Calculated properties

## cubic BN (F-43m) with Ge at 6.25% of the N positions and a dopant density of 5.3 × 10²¹ /cm³, without spin-orbit coupling, r2SCAN cell size and shape kept as before doping, periodically spaced neutral dopants, local point group -43m
HSE06 on r2SCAN geometries results
remark: not checked against measurements; another form is close in energy, and other methods may prefer it; its carriers are neither clearly free nor bound; the valence band edge is ill-defined
calculated mean energy of the second-lowest minority-spin impurity band in the gap (above the valence band edge): 2.47 eV
calculated bottom of the second-lowest minority-spin impurity band in the gap (above the valence band edge): 2.10 eV
calculated top of the second-lowest minority-spin impurity band in the gap (above the valence band edge): 2.85 eV
filling of the second-lowest minority-spin impurity band in the gap: 23 %
share on Ge of the second-lowest minority-spin impurity band in the gap: 34 %
share on Ge's neighbors of the second-lowest minority-spin impurity band in the gap: 27 %